{"formula": "aqueous [Cu(C2H3O3)(H2O)]", "case": "distorted T-shaped, singlet, ligand bound by 1 alcohol OH and 1 carboxyl O, protonated at coordinated alcohol O; ligand, in any protonation state: glycolate", "xc": "ωB97M-V/SMD//B3LYP-D4 with no outer waters", "Wiberg bond order between copper and the coordinated carboxyl oxygen": 0.22, "Wiberg bond order from copper to the ligand's alcohol OH": 0.04, "WBI(Cu–OH₂)": 0.19}